Zn₃Pd₂PtMg₃ (P6̄2m, No. 189), neutral oxygen at an interstitial site, 27-atom cell | vdW-DF-cx | density of states within about 0.4 eV of the Fermi level 0.300 states/eV per atom
CuV₃ (Pm3̄n, No. 223) | r2SCAN | density of states within about 0.4 eV of the Fermi level 1.153 states/eV per atom | spin polarisation near the Fermi level 16.38 % | largest spin moment on one atom 0.380 μB
Pt4Te3Se5 (Pm) | r2SCAN (remark: doubtful: it includes the strain energy of another functional's geometry) | energy of mixing from PtTe2 and PtSe2 in the Pnma structure 0.222 meV/atom
SrHfPd2 (P4/mmm), neutral Hf-on-Pd antisite, 32-atom cell, from the pure elements | PBEsol | formation energy 3.19 eV
Ta2NbMo2S10 (P1), I substituting for S (site 5 of 10), 1 in 20 | SOGGA | density of states within about 0.4 eV of the Fermi level 0.399 states/eV per atom
AgAuF₆ (P312, No. 149), neutral silver interstitial, 24-atom cell | r2SCAN | largest shift of a host atom 0.163 Å
MoWNb₂Se₈ (P6̄m2, No. 187), neutral fluorine at an interstitial site, 36-atom cell | r2SCAN+D3(BJ)-ATM | density of states within about 0.4 eV of the Fermi level 0.242 states/eV per atom
PtMo(101) surface (P4/mmm, No. 123), 4.5 Å film | r2SCAN+SOC | surface energy 2.21 J/m²
Sc₆Ge₂N (Fm3̄m, No. 225) | PBEsol | density of states within about 0.4 eV of the Fermi level 0.994 states/eV per atom
Ga₅IrSc₃(101̄0) surface (P6̄2m, No. 189), 17.1 Å film | r2SCAN | mean distance to the nearest neighbour 2.619 Å | distance between the film's outermost nuclei 15.96 Å | shortest distance between two atoms 2.546 Å
V₂NbTa₄ (P2₁/m, No. 11) | r2SCAN | density of states within about 0.4 eV of the Fermi level 1.362 states/eV per atom
CuSrSeF (P4/nmm, No. 129) | SOGGA (remark: doubtful: it includes the strain energy of another functional's geometry) | formation energy -2.02 eV per atom
ZnCd₃S₃Te(112̄0) surface (P3m1, No. 156), 4.1 Å film | HISS | calculated band gap 3.79 eV
Ni₂Pt₇ (P3̄1m, No. 162) | PBEsol+DMFT | largest lasting moment of a d shell in the paramagnet 0.555 μB | largest instantaneous moment of a d shell 1.065 μB
CuPN2 (I-42d), Te substituting for Cu, 1 in 8 | r2SCAN | net spin moment of the cell 1 μB | largest spin moment on one atom 0.185 μB
VPd2Cu (P4/mmm), (110) surface, 5.8 Å film | r2SCAN | surface energy 1.97 J/m²
Sb₈Se₅STe₆ (Cm, No. 8) | r2SCAN+D3(BJ) (remark: doubtful: it includes the strain energy of another functional's geometry) | energy of mixing from Sb4Se3Te3 and Sb4S3Te3 in the R3m structure -0.874 meV/atom
IrNbRu₃Cu₃ (P3m1, No. 156) | PBEsol | formation energy 0.02 eV per atom
AgSr₂ (C2/m, No. 12) | r2SCAN+SOC | density of states within about 0.4 eV of the Fermi level 0.802 states/eV per atom
Ti₃Hf₂Ge₄(010) surface (P2₁/c, No. 14), 3.4 Å film | PET-OMAD-S (machine-learned potential) | surface energy 2.23 J/m²
Sr₂RbCsCl₆ (Cmmm, No. 65) | mBEEF | electron effective mass 0.48 electron masses
In₂GeS (I4̄2d, No. 122) | HSE06 | formation energy -0.28 eV per atom
InCu₂Rh (P4/mmm, No. 123), substitutional ruthenium on the rhodium site, 1 in 8 | r2SCAN | density of states within about 0.4 eV of the Fermi level 0.312 states/eV per atom
YAsTe (P4/nmm, No. 129), neutral tellurium vacancy, 48-atom cell | LDA | density of states within about 0.4 eV of the Fermi level 0.247 states/eV per atom